{"formula": "SrGeN2", "sg": "P21/c", "case": "neutral interstitial germanium (Ge_i), relative to the pure elements, supercell of 32 atoms", "xc": "PBEsol", "formation energy [eV]": 3.8}
{"formula": "Sn4Ge3Si5", "sg": "Pm", "case": "neutral interstitial silicon (Si_i), relative to the pure elements, supercell of 24 atoms", "xc": "r2SCAN+SOC", "formation energy [eV]": 3.2}
{"formula": "Zn5Se4Te", "sg": "Imm2", "case": "neutral interstitial zinc (Zn_i), relative to the pure elements, supercell of 30 atoms", "xc": "MACE-MPA-0 (machine-learned potential)", "formation energy [eV]": 2.0}
{"formula": "InGa4AsSb4", "sg": "Cm", "case": "neutral interstitial arsenic (As_i), relative to the pure elements, supercell of 30 atoms", "xc": "GAM", "remark": "doubtful: it includes the strain energy of another functional's geometry", "formation energy [eV]": 3.4}
{"formula": "Ti3In", "sg": "Pm-3n", "case": "neutral In vacancy, 32-atom cell, Ti-rich", "xc": "rev-vdW-DF2", "remark": "doubtful: it includes the strain energy of another functional's geometry", "formation energy [eV]": 2.9}
{"formula": "GaAl4BP6", "sg": "P1", "case": "neutral Al-on-P antisite (site 4 of 6), 24-atom cell, from the pure elements", "xc": "revTPSS", "remark": "doubtful: it includes the strain energy of another functional's geometry", "formation energy [eV]": 4.3}
{"formula": "Zr2CoAl8", "sg": "P4/mmm", "case": "neutral interstitial zirconium (Zr_i), relative to the pure elements, supercell of 33 atoms", "xc": "MS-PBEl", "remark": "doubtful: it includes the strain energy of another functional's geometry", "formation energy [eV]": 1.7}
{"formula": "Cu2In", "sg": "Cmcm", "case": "neutral oxygen interstitial (O_i), Cu-rich environment, 36 atoms per supercell", "xc": "r2SCAN", "formation energy [eV]": -1.1}
{"formula": "Ca2Au4AgGa3", "sg": "P-4m2", "case": "neutral Ga vacancy (8-fold site), 30-atom cell, from the pure elements", "xc": "r2SCAN", "formation energy [eV]": 1.1}
{"formula": "Ga7P2As2Sb3", "sg": "Cm", "case": "neutral antisite antimony on the phosphorus sublattice (SbP) (site 2 of 2), relative to the pure elements, supercell of 28 atoms", "xc": "PET-OMat-S (machine-learned potential)", "formation energy [eV]": 0.5}
{"formula": "Be2ZnTe3", "sg": "Cc", "case": "neutral antisite zinc on the beryllium sublattice (ZnBe) (site 1 of 2), relative to the pure elements, supercell of 36 atoms", "xc": "r2SCAN", "formation energy [eV]": -0.1}
{"formula": "TiNb5C3", "sg": "R3", "case": "neutral carbon vacancy (VC), relative to the pure elements, supercell of 36 atoms", "xc": "PBEsol", "formation energy [eV]": 2.7}
{"formula": "UIrSi3", "sg": "I4mm", "case": "neutral antisite silicon on the iridium sublattice (SiIr), relative to the pure elements, supercell of 25 atoms", "xc": "MACE-MPA-0 (machine-learned potential)", "formation energy [eV]": 3.0}
{"formula": "In2AlP2As", "sg": "Cm", "case": "neutral phosphorus vacancy (VP) (site 3 of 4), relative to the pure elements, supercell of 36 atoms", "xc": "revTPSS", "remark": "doubtful: it includes the strain energy of another functional's geometry", "formation energy [eV]": 2.4}
{"formula": "Sn3Ge2SiN8", "sg": "Cm", "case": "neutral antisite silicon on the tin sublattice (SiSn) (4-fold site), relative to the pure elements, supercell of 28 atoms", "xc": "LDA", "remark": "doubtful: it includes the strain energy of another functional's geometry", "formation energy [eV]": -1.7}
{"formula": "CaY2Cu6", "sg": "P6/mmm", "case": "neutral Cu vacancy, 27-atom cell, from the pure elements", "xc": "r2SCAN", "formation energy [eV]": 0.8}
{"formula": "La2RhNi3Si4", "sg": "P-4m2", "case": "neutral interstitial lanthanum (La_i), relative to the pure elements, supercell of 30 atoms", "xc": "WC", "remark": "doubtful: it includes the strain energy of another functional's geometry", "formation energy [eV]": 4.7}
{"formula": "HfRhP", "sg": "P31m", "case": "neutral antisite rhodium on the hafnium sublattice (RhHf), relative to the pure elements, supercell of 27 atoms", "xc": "rSCAN", "remark": "doubtful: it includes the strain energy of another functional's geometry", "formation energy [eV]": 2.4}
{"formula": "ScCu6O8", "sg": "Fm-3m", "case": "neutral interstitial scandium (Sc_i), relative to the pure elements, supercell of 30 atoms", "xc": "MACE-MPA-0 (machine-learned potential)", "formation energy [eV]": -3.6}
{"formula": "Pt12GaSn3", "sg": "P4/mmm", "case": "neutral antisite gallium on the platinum sublattice (GaPt) (site 3 of 5), relative to the pure elements, supercell of 32 atoms", "xc": "PBEsol", "formation energy [eV]": 0.8}
{"formula": "Ti2TaB6", "sg": "P-31m", "case": "neutral antisite tantalum on the titanium sublattice (TaTi), relative to the pure elements, supercell of 54 atoms", "xc": "HSE06", "remark": "doubtful: it includes the strain energy of another functional's geometry", "formation energy [eV]": 1.2}
{"formula": "HgZn2SeTe2", "sg": "I-4m2", "case": "neutral Te vacancy, 30-atom cell, from the pure elements", "xc": "PET-OMAD-S (machine-learned potential)", "formation energy [eV]": 1.4}
{"formula": "V2ReMoS8", "sg": "Pmm2", "case": "neutral interstitial molybdenum (Mo_i), relative to the pure elements, supercell of 24 atoms", "xc": "r2SCAN+rVV10", "formation energy [eV]": 1.7}
{"formula": "Cd4HgZnTe6", "sg": "R3", "case": "neutral Te interstitial, 24-atom cell, from the pure elements", "xc": "PBEsol+D3", "remark": "doubtful: it includes the strain energy of another functional's geometry", "formation energy [eV]": 1.0}
{"formula": "MgZnBi", "case": "neutral Mg-on-Bi antisite in a sheet, 24-atom cell, from the pure elements", "xc": "LDA", "remark": "doubtful: it includes the strain energy of another functional's geometry", "formation energy [eV]": 0.9}
{"formula": "Nb3WMo2", "sg": "Cmmm", "case": "neutral niobium vacancy (VNb) (next to 6 Mo and 2 Nb), relative to the pure elements, supercell of 24 atoms", "xc": "HSE06", "remark": "doubtful: it includes the strain energy of another functional's geometry", "formation energy [eV]": 4.7}
{"formula": "Ir", "sg": "C2/m", "case": "neutral vacancy (VIr) (site 2 of 2), relative to the pure elements, supercell of 27 atoms", "xc": "MEAM (force field)", "formation energy [eV]": 3.4}
{"formula": "CaMgZn2Al2", "sg": "P-3m1", "case": "neutral zinc vacancy (VZn), relative to the pure elements, supercell of 36 atoms", "xc": "HSE06", "remark": "doubtful: it includes the strain energy of another functional's geometry", "formation energy [eV]": 1.1}
{"formula": "NaY3SiS7", "sg": "P63", "case": "neutral interstitial sodium (Na_i), relative to the pure elements, supercell of 24 atoms", "xc": "LDA", "remark": "doubtful: it includes the strain energy of another functional's geometry", "formation energy [eV]": 1.2}
{"formula": "Sn2SiGe2", "sg": "P1", "case": "neutral silicon vacancy (VSi) (next to 3 Ge and 1 Sn), relative to the pure elements, supercell of 30 atoms", "xc": "PET-MAD-S 1.6 (machine-learned potential)", "formation energy [eV]": 0.7}
{"formula": "MnAsS4", "case": "neutral manganese vacancy (VMn) in a sheet, relative to the pure elements, supercell of 36 atoms", "xc": "MACE-MPA-0 (machine-learned potential)", "formation energy [eV]": 4.2}
{"formula": "HfZr4Ag", "sg": "P4/mmm", "case": "neutral carbon interstitial (C_i), relative to the pure elements, supercell of 24 atoms", "xc": "r2SCAN+rVV10+SOC", "formation energy [eV]": -2.0}